a 2-atom Mo cluster on Ir(111) (lowest flat-lying form) was studied in r²SCAN+rVV10, where its shortest Mo-Mo distance within the cluster equals 2.51 Å, its shortest distance to a surface Ir atom equals 2.33 Å, its net Bader charge on the cluster equals 1.28 e, its net Hirshfeld spin moment on the cluster equals 0.9 μB and its adhesion energy against the free cluster frozen in this shape (positive if bound) equals 7.78 eV. Within r²SCAN ΔSCF on r²SCAN+rVV10 geometries, a C atom (bonded to 3 H and O; one of 4 alike) of intact adsorbed Hf(OMe)4 on 4H-SiC(0001) surface functionalized with one OH at each top-layer Si site (adsorbate coverage of 1.02 per nm²) (remark: not checked against measurements; an idealized termination) is found to have a core-level C 1s binding-energy shift (relative to C bonded to 3 H and O in gaseous Hf(OMe)4) of -1.41 eV, an initial-state part of the C 1s shift (relative to C bonded to 3 H and O in gaseous Hf(OMe)4) of -0.30 eV and a final-state (screening) part of the C 1s shift (relative to C bonded to 3 H and O in gaseous Hf(OMe)4) of -1.11 eV. 4-layer MoSe2 with AbA BcB CaC AbA stacking (anion positions in capital letters, lowest atomic plane first) was studied in r²SCAN+rVV10, where its spacing between the facing atomic planes of layers 1 and 2 (from the bottom) equals 3.251 Å, its spacing between the facing atomic planes of layers 2 and 3 (from the bottom) equals 3.244 Å and its spacing between the facing atomic planes of layers 3 and 4 (from the bottom) equals 3.252 Å. Within harmonic transition-state theory on optB88-vdW//rev-vdW-DF2, the reaction MoH2Cp2* → MoH2(Cp)* + (Cp)* on Mo(110) precovered with 4.6 NH per nm² (lateral cell area: 1.75 nm²) (remark: the same calculation in rev-vdW-DF2 missed its lab check on clean surfaces' barriers; may be too fast, as any rise to the separated fragments isn't counted) is found to have a log10 of the forward rate constant in s⁻¹ (200 °C) of 10.4, a log10 of the forward rate constant in s⁻¹ (300 °C) of 10.9, a log10 of the forward rate constant in s⁻¹ (400 °C) of 11.2 and a log10 of the reaction probability per collision from the gas (300 °C, if the layer doesn't block it) of 0.0.